Calculated properties

Formula  System  Functional  Remark  Energy of the transition state less that on the clean surface, both relative to the gas [eV]
H loss from adsorbed CH3CH(CH3)OH to give CH3C(CH3)OH* and H* on Ir(111) after preadsorption of 1.9 C5H5 per nm²  supercell area of 1.61 nm²  RPBE//rev-vdW-DF2  the layer has a lower arrangement that the search missed; it binds differently on the clean surface; the clean surface's cell may differ in width  0.41
elementary step Ni(CH2CHCH2)2(ads) → Ni(CH2CHCH2)(CH2CHCH)(ads) + H(ads) on CH2CHCH2-precovered (2.9 nm⁻²) δ-Ni2Si(100) with Ni termination, indexed in the b < a < c setting  supercell area of 1.05 nm²  rev-vdW-DF2  this method missed its lab check on clean surfaces' barriers; the layer rearranges into a higher form than its reference, and a lower one may exist; it binds differently on the clean surface  2.27
the reaction Ru(C2H5)Cp(CO)2* → Ru(C2H5)(CO)2* + (Cp)* on Ru(0001) precovered with 3.8 NH per nm²  1.59 nm² cell  optB88-vdW//rev-vdW-DF2  the same calculation in rev-vdW-DF2 missed its lab check on clean surfaces' barriers; DFT didn't follow the whole path; the clean surface's value is doubtful; it binds differently on the clean surface  0.56
MoO2Cl2(ads) → MoO2Cl(ads) + Cl(ads) on Si-terminated tetragonal MoSi2(112), N(CH3)2-precovered at 4.0 nm⁻²  supercell area of 1.24 nm²  rev-vdW-DF2  this method missed its lab check on clean surfaces' barriers; the saddle has no imaginary mode on a rigid slab; the surface itself rearranges  0.31
dissociation of adsorbed WO2F2 into adsorbed WO2F and F on O-covered, Si-terminated tetragonal WSi2(112) (4.8 O nm⁻²)  supercell area of 1.24 nm²  rev-vdW-DF2  this method missed its lab check on clean surfaces' barriers; the barrier may be too high, as the path starts above the reactants' lowest state; the saddle has no imaginary mode on a rigid slab; the surface itself rearranges  -0.23
SiH3Cl(ads) → SiH3(ads) + Cl(ads) on Si-terminated CoSi2(111) at an Cl precoverage of 9.9 nm⁻²  supercell area of 1.12 nm²  r2SCAN+rVV10//rev-vdW-DF2  the same calculation in rev-vdW-DF2 missed its lab check on clean surfaces' barriers; the layer has a lower arrangement that the search missed; the saddle has no imaginary mode on a rigid slab; the layer rearranges into a higher form than its reference, and a lower one may exist; may include a further rebuilding of the surface; DFT didn't follow the whole path; it binds differently on the clean surface  2.54
the reaction SiCl4* → SiCl3* + Cl* on Co/Si-terminated CoSi(100) precovered with 1.9 (EtCp) per nm²  1.56 nm² cell  r2SCAN+rVV10//rev-vdW-DF2  the same calculation in rev-vdW-DF2 missed its lab check on clean surfaces' barriers; DFT didn't follow the whole path; the slab's lower magnetic state isn't used; the clean surface's cell may differ in width  -0.01
reaction Si2H6* + Cl* → SiH3SiH2* + HCl* on Si-terminated MnP-type RhSi(011) (axes b < a < c) precovered with 8.8 Cl per nm²  supercell area of 1.58 nm²  r2SCAN+rVV10//rev-vdW-DF2  the same calculation in rev-vdW-DF2 missed its lab check on clean surfaces' barriers; the clean surface was searched harder than the layer; DFT didn't follow the whole path; it binds differently on the clean surface  1.17
the reaction Rh(C2H4)2(acac)* → Rh(CH3C(O)CHC(CH2)O)(C2H4)2* + H* on Rh(111) precovered with 10.2 Si per nm²  1.57 nm² cell, acac: acetylacetonate  RPBE//rev-vdW-DF2  the surface itself rearranges; the clean surface's value is doubtful; it binds differently on the clean surface  -1.33
the reaction Al(CH3)2Cl* → Al(CH3)2* + Cl* on Al-terminated Al3Ta(110) precovered with 17.2 Al per nm²  1.4 nm² cell  optB88-vdW//rev-vdW-DF2  the same calculation in rev-vdW-DF2 missed its lab check on clean surfaces' barriers; the clean surface was searched harder than the layer; the clean surface's value is doubtful  0.10
the reaction Cu(P(CH3)3)(acac)* → Cu(P(CH3)3)* + acac* on Al-terminated θ-CuAl2(001) precovered with 5.5 CH3 per nm²  1.83 nm² cell, acac: acetylacetonate  RPBE//rev-vdW-DF2  the surface itself rearranges; the layer rearranges into a higher form than its reference, and a lower one may exist; only an estimate, as no saddle converged; the clean surface's value is doubtful  2.12
breakup of surface-bound Mo(C6H6)2 into adsorbed Mo(C6H6) and C6H6 fragments on the (110) face of molybdenum already carrying 9.1 NH per square nanometer  supercell area of 1.75 nm²  rev-vdW-DF2  this method missed its lab check on clean surfaces' barriers; the layer has a lower arrangement that the search missed; the barrier may be too high, as the path starts above the reactants' lowest state; the saddle has no imaginary mode on a rigid slab; the clean surface's value is doubtful; DFT didn't follow the whole path; it binds differently on the clean surface  1.79
reaction Ru(chd)(CO)3* → Ru(chd)(CO)2* + CO* on Ru/Si-terminated CsCl-type RuSi(110) precovered with 12.9 Si per nm²  1.7 nm² cell, chd: 1,3-cyclohexadiene  r2SCAN+rVV10//rev-vdW-DF2  the same calculation in rev-vdW-DF2 missed its lab check on clean surfaces' barriers; the clean surface was searched harder than the layer; it binds differently on the clean surface  1.75
surface step AlH(CH3)2* → AlH(CH3)* + CH3* on NiAl(110), aluminum/nickel-terminated, precovered by 1.2 iPr-dad per nm²  1.64 nm² cell, iPr-dad: 1,4-diisopropyl-1,4-diazabutadiene  RPBE//rev-vdW-DF2  the clean surface's cell may differ in width  0.63
reaction Si3H8* + I* → SiH3SiH2SiH2* + HI* on Si-terminated TaSi2(10-12) precovered with 6.5 I per nm²  supercell area of 1.53 nm²  r2SCAN+rVV10//rev-vdW-DF2  the same calculation in rev-vdW-DF2 missed its lab check on clean surfaces' barriers; the barrier may be too high, as the path starts above the reactants' lowest state; the surface itself rearranges; the layer rearranges into a higher form than its reference, and a lower one may exist; the search may have missed a lower arrangement of the layer; a lower path, on which other bonds change too, may exist; it binds differently on the clean surface; the clean surface's value is doubtful  3.65
reaction NiCp(NO)* → Ni(Cp)* + NO* on Si-terminated NiSi2(111) precovered with 5.2 CH3 per nm²  supercell area of 1.15 nm²  optB88-vdW//rev-vdW-DF2  the same calculation in rev-vdW-DF2 missed its lab check on clean surfaces' barriers; it binds differently on the clean surface  0.55
surface Ni(PF3)4 splitting into Ni(PF3)3 and PF3, all adsorbed, on Ni/Si-terminated NiSi(111) precovered with 3.9 CH3 per nm²  supercell area of 1.54 nm²  optB88-vdW//rev-vdW-DF2  the same calculation in rev-vdW-DF2 missed its lab check on clean surfaces' barriers; the barrier may be too high, as the path starts above the reactants' lowest state; the clean surface was searched harder than the layer  0.38
reaction Nb(CH3)3Cl2* → Nb(CH3)2Cl2* + CH3* on Si-terminated NbSi2(10-12) precovered with 6.5 CH3 per nm²  supercell area of 1.53 nm²  rev-vdW-DF2  this method missed its lab check on clean surfaces' barriers; the barrier may be far too high, as the path may not begin at the reactant's lowest pose; the saddle has no imaginary mode on a rigid slab; the surface itself rearranges; the layer rearranges into a higher form than its reference, and a lower one may exist; may include a further rebuilding of the surface; it binds differently on the clean surface  2.51
IrCl(CO)3_ads → IrCl(CO)2_ads + CO_ads on the Al/Ir-terminated (110) face of IrAl (areal density of preadsorbed Ir = 15.6 nm⁻²)  supercell area of 1.02 nm²  optB88-vdW//rev-vdW-DF2  the same calculation in rev-vdW-DF2 missed its lab check on clean surfaces' barriers; the barrier may be far too high, as the path may not begin at the reactant's lowest pose; the clean surface's value is doubtful  -0.62
the reaction Al(CH3)2Cl* → Al(CH3)2* + Cl* on Al-terminated Al3Ti(110) precovered with 10.0 Cl per nm²  1.4 nm² cell  r2SCAN+rVV10//rev-vdW-DF2  the same calculation in rev-vdW-DF2 missed its lab check on clean surfaces' barriers; the surface itself rearranges; counts from the reactant's rearranged layer; may include a further rebuilding of the surface; the clean surface's value is doubtful  3.84
reaction Si2Cl6* → SiCl2SiCl3* + Cl* on Si-terminated PtSi(011) (axes b < a < c) precovered with 3.8 PF3 per nm²  supercell area of 1.58 nm²  r2SCAN+rVV10//rev-vdW-DF2  the same calculation in rev-vdW-DF2 missed its lab check on clean surfaces' barriers; the layer has a lower arrangement that the search missed; the surface itself rearranges; DFT didn't follow the whole path; it binds differently on the clean surface  0.33
HCl* dissociation step to Cl* + H* on CoAl(110), Al/Co termination, 7.7 Cl per nm² precoverage  supercell area of 0.91 nm²  RPBE//rev-vdW-DF2  the saddle is mainly another motion than the bond's breaking; the clean surface's value is doubtful  0.49
the reaction MoO2Br2* → MoOBr2* + O* on Si-terminated Mo3Si(110) precovered with 17.7 Mo per nm²  1.35 nm² cell  rev-vdW-DF2  this method missed its lab check on clean surfaces' barriers; the barrier may be too high, as the path starts above the reactants' lowest state; the clean surface's value is doubtful  -4.50